First-principles data

Crystal  Symmetry  System  Method  Remark  Result
CdGa$_{5}$  P$\bar{6}$m2, hexagonal  -  LDA  -  electronic density of states near the Fermi level (within about 0.2 eV) 0.351 states/eV per atom
PdAuSb$_{8}$  C222, orthorhombic  -  revTPSS  doubtful  electronic density of states near the Fermi level (within about 0.2 eV) 0.532 states/eV per atom
Cd$_{3}$PAs  Cmme, orthorhombic  -  PBEsol  -  electronic density of states near the Fermi level (within about 0.2 eV) 0.186 states/eV per atom
Hf2SSeTe2  P3m1, #156  with the lattice vectors of Mo2SSeTe2  r2SCAN  -  electronic density of states near the Fermi level (within about 0.2 eV) 0.786 states/eV per atom
TaPtS$_{2}$Se$_{2}$  P$\bar{3}$m1, trigonal  under biaxial strain of +1% in the (0001) plane  PBE  -  electronic density of states near the Fermi level (within about 0.2 eV) 0.347 states/eV per atom
SnSi$_{5}$  P3m1, trigonal  lattice fixed to that of GeSi$_{5}$  PBEsol  -  electronic density of states near the Fermi level (within about 0.2 eV) 0.123 states/eV per atom; Voigt–Reuss–Hill shear modulus 41.87 GPa; E$_{Hill}$ 111.4 GPa; C$_{11}$ 165.0 GPa; C$_{12}$ 90.56 GPa; C$_{13}$ 69.51 GPa
NbTi$_{3}$Si$_{2}$Ge$_{2}$  Pmm2, orthorhombic  -  PBE  -  electronic density of states near the Fermi level (within about 0.2 eV) 0.536 states/eV per atom
Ag5CuGaSn  Pmm2  +0.75% uniaxial strain along [100]  revPBE+D3(BJ)  -  electronic density of states near the Fermi level (within about 0.2 eV) 0.268 states/eV per atom; E$_{strained}$ − E$_{unstrained}$ 1.059 meV per atom; stress along the uniaxial loading direction (positive for tension) 0.989 GPa
Al2NAs  R3m  -  r²SCAN+rVV10  -  electronic density of states near the Fermi level (within about 0.2 eV) 0.128 states/eV per atom
ordered PdGe$_{0.4}$Si$_{0.6}$  C2/m, monoclinic  -  PBEsol  doubtful: the average over energy may be far from the value at the Fermi level itself, and can even change the other way  electronic density of states near the Fermi level (within about 0.2 eV) 0.331 states/eV per atom
Mg3Bi  Pm-3m  -  r2SCAN  -  electronic density of states near the Fermi level (within about 0.2 eV) 0.362 states/eV per atom; C$_{11}$ 54.35 GPa; C$_{12}$ 38.10 GPa
Ni2Ge  P63/mmc  -  revPBE  -  electronic density of states near the Fermi level (within about 0.2 eV) 0.644 states/eV per atom
Heusler TiRu$_{2}$Al  Fm$\bar{3}$m, cubic  -  r2SCAN  -  electronic density of states near the Fermi level (within about 0.2 eV) 0.857 states/eV per atom; average Fermi velocity 3.450 10⁵ m/s; Voigt–Reuss–Hill shear modulus 101.3 GPa; E$_{Hill}$ 264.7 GPa; C$_{11}$ 365.8 GPa; C$_{12}$ 159.9 GPa
TiSSe  -  sheet  r2SCAN  -  electronic density of states near the Fermi level (within about 0.2 eV) 0.200 states/eV per atom
PtBi  Pm$\bar{3}$m, cubic  -  SCAN  -  electronic density of states near the Fermi level (within about 0.2 eV) 0.432 states/eV per atom; structural energy difference relative to the P63/mmc form 394.6 meV per atom
Ru$_{3}$Pt$_{2}$  P$\bar{3}$m1, trigonal  lattice fixed to that of Ru$_{3}$Ni$_{2}$  PBEsol  -  electronic density of states near the Fermi level (within about 0.2 eV) 1.122 states/eV per atom
HfNbO4  P-4m2, tetragonal  under an applied pressure of 6 GPa  PBEsol  -  electronic density of states near the Fermi level (within about 0.2 eV) 0.654 states/eV per atom
LiCdAuSn  F-43m  -  LDA  -  electronic density of states near the Fermi level (within about 0.2 eV) 0.240 states/eV per atom; average Fermi velocity 10.44 10⁵ m/s
Zr$_{2}$AlC  P6$_{3}$/mmc, hexagonal  lattice fixed to that of Ti$_{2}$AlC  PBE  -  electronic density of states near the Fermi level (within about 0.2 eV) 0.658 states/eV per atom
Zn$_{7}$Cu$_{3}$  C2, monoclinic  lattice fixed to that of Au$_{7}$Cu$_{3}$  LDA (VWN)  -  electronic density of states near the Fermi level (within about 0.2 eV) 0.321 states/eV per atom
AuAg3  Cmmm  +1.5% uniaxial strain along [001]  PBE  -  electronic density of states near the Fermi level (within about 0.2 eV) 0.280 states/eV per atom; stress along the uniaxial loading direction (positive for tension) 1.580 GPa
ordered Mg$_{0.5}$Hg$_{0.5}$S  P4/mmm, tetragonal  -  r2SCAN  -  electronic density of states near the Fermi level (within about 0.2 eV) 0.190 states/eV per atom; average Fermi velocity 5.270 10⁵ m/s
AgSnF$_{6}$  P$\bar{1}$, triclinic  under biaxial strain of -3% in the (001) plane  LDA  -  electronic density of states near the Fermi level (within about 0.2 eV) 0.609 states/eV per atom; E$_{strained}$ − E$_{unstrained}$ 4.577 meV per atom; average in-plane stress (tensile positive) -1.496 GPa
LiDyS$_{2}$  R$\bar{3}$m, rhombohedral  -  LDA  -  electronic density of states near the Fermi level (within about 0.2 eV) 3.620 states/eV per atom; average Fermi velocity 0.175 10⁵ m/s; DOS spin polarization near E$_{F}$ -100 %; maximum spin magnetic moment on a single atom 4.810 Bohr magnetons
TaMoN  P4/nmm  -  PBEsol  -  electronic density of states near the Fermi level (within about 0.2 eV) 0.262 states/eV per atom; isotropically averaged Drude plasma energy 5.668 eV; in-plane Drude plasma frequency 6.748 eV; Drude plasma frequency for light polarized along c 2.307 eV; directionally averaged resistivity–mean free path product 12.66 10⁻¹⁶ Ω m²; basal-plane ρλ 9.017 10⁻¹⁶ Ω m²
SiTeI2  C2/m  -  r2SCAN  doubtful  electronic density of states near the Fermi level (within about 0.2 eV) 0.269 states/eV per atom
AlBNP  P3m1  -  LDA  -  electronic density of states near the Fermi level (within about 0.2 eV) 0.133 states/eV per atom
SnSi7  R3m  on the lattice of GeSi7  PBE  -  electronic density of states near the Fermi level (within about 0.2 eV) 0.089 states/eV per atom
V$_{2}$PbGe  Pmmm, orthorhombic  -  WC  -  electronic density of states near the Fermi level (within about 0.2 eV) 0.898 states/eV per atom; average Fermi velocity 3.378 10⁵ m/s
Ni3ZnB  Pm-3m  -  rSCAN  -  electronic density of states near the Fermi level (within about 0.2 eV) 0.695 states/eV per atom
CoZnTe$_{2}$  P$\bar{3}$m1, trigonal  uniaxial ε_[11$\bar{2}$0] = +1.5%, ε$_{⊥}$ = 0  PBEsol  -  electronic density of states near the Fermi level (within about 0.2 eV) 0.698 states/eV per atom; average Fermi velocity 4.363 10⁵ m/s; E$_{strained}$ − E$_{unstrained}$ 1.259 meV per atom; stress along the uniaxial loading direction (positive for tension) 1.955 GPa
SnSi$_{3}$CGe$_{3}$  Amm2, orthorhombic  under uniaxial strain of +2% in the [010] direction  SCAN  -  electronic density of states near the Fermi level (within about 0.2 eV) 0.231 states/eV per atom